Simulation summary

Crystal; Space group; Theory; Result
NaCs2SbCl6 double perovskite; -; r²SCAN+rVV10, averaged at 300 K; mean hole mass 2.48 mₑ
Ta3Pb2FrO10; Amm2; r²SCAN, averaged at 300 K; mean hole mass 0.90 mₑ
HfLi2N2; P-3m1; r²SCAN, averaged at 300 K; mean hole mass 0.59 mₑ
Sn2SiS4; P2/c; r²SCAN+rVV10, averaged at 300 K; mean hole mass 0.28 mₑ
malayaite (SnCaSiO5); -; r²SCAN, averaged at 300 K; mean hole mass 2.96 mₑ
Cr2Se2ICl; Pmm2; r²SCAN+rVV10, averaged at 300 K; mean hole mass 0.47 mₑ
ScZnRbTe3; Cmcm; r²SCAN+rVV10, averaged at 300 K; mean hole mass 0.38 mₑ
ZnSiAs2; Pna21; a calculation of effective masses (r²SCAN on HSE06's structure, without spin-orbit coupling); "mean hole mass 0.42 mₑ; density-of-states mass of the electrons 0.88 mₑ; electron mass in the lightest direction 0.22 mₑ; electron mass in the heaviest direction 1.59 mₑ; electrons' distance to the next band at their edge 0.42 eV; density-of-states mass of the holes 0.55 mₑ"
GaNaSe2; I4/mcm; a calculation of effective masses (r²SCAN on HSE06+D3's structure, without spin-orbit coupling); "mean hole mass 0.64 mₑ; density-of-states mass of the electrons 0.34 mₑ; electron mass in the lightest direction 0.28 mₑ; electron mass in the heaviest direction 0.39 mₑ; electrons' distance to the next band at their edge 2.38 eV; density-of-states mass of the holes 1.85 mₑ"
FeTlSe2; C2/m; r²SCAN, averaged at 300 K; mean hole mass 1.39 mₑ
In2Cd7Te10; C2; r²SCAN+rVV10, averaged at 300 K; mean hole mass 0.73 mₑ
anti-Ruddlesden-Popper Ca4Sb2O; -; a calculation of effective masses (r²SCAN on HSE06's structure, without spin-orbit coupling); "mean hole mass 0.45 mₑ; density-of-states mass of the electrons 0.33 mₑ; electron mass in the lightest direction 0.20 mₑ; electron mass in the heaviest direction 1.07 mₑ; electrons' distance to the next band at their edge 0.54 eV; density-of-states mass of the holes 0.86 mₑ"